We ran PBEsol on HSE06 geometries on Sc(Ga)–Nᵢ in wurtzite GaN in P6₃mc, #186 (charge +2, spin 1/2, about Cs symmetry, nucleus: Ga with 4 N at 1.91 to 2.01 Å, 4.54 Å from the atom with the most spin, mean of 2 alike) (remark: the isotropic part lacks core polarization) and found that its gallium-69 contact hyperfine constant is 12.0 MHz and its ⁶⁹Ga anisotropic hyperfine parameter b (A∥ = a + 2b) is 1.52 MHz.
We ran PBEsol on HSE06 geometries on Mg on Ga's site next to N on O's site in β-Ga2O3 in C2/m (charge +3, spin 1/2, on the O site with 3 Ga at a mean 1.91 Å and the Ga site with 6 O at a mean 2.00 Å, about C1 symmetry, nucleus: Ga with 4 O at 1.79 to 2.03 Å, 2.76 Å from the atom with the most spin) (remark: the isotropic part lacks core polarization) and found that its gallium-69 contact hyperfine constant is 57.3 MHz and its ⁶⁹Ga anisotropic hyperfine parameter b (A∥ = a + 2b) is 6.60 MHz.